First-principles data

Compound; Space group; Functional; Result
Zr2ScN2S2; No. 166; rev-vdW-DF2; enthalpy of formation -1.89 eV atom⁻¹
CdGe4Si4S; No. 160; DFT-r2SCAN; enthalpy of formation -0.12 eV atom⁻¹
Rb3CuO2; P21/c; r2SCAN+U; "density 4.14 g/cm3; energy relative to the most stable decomposition products -70 meV atom⁻¹"
Tb12P3Se10; P-1; DFT-r2SCAN; B0 76 GPa
thionyl fluoride (SOF2); No. 31; DFT-HSE06; calculated smallest direct band-gap energy Eg,dir 7.07 eV
Ag2InAlSe4; I-4; DFT-r2SCAN; calculated smallest direct band-gap energy Eg,dir 1.05 eV
Mg2N; No. 166; optB86b-vdW; V/N 15.4 Å³ per atom
Au3Hg; Pm-3m; DFT-PBEsol; calculated band gap 0.00 eV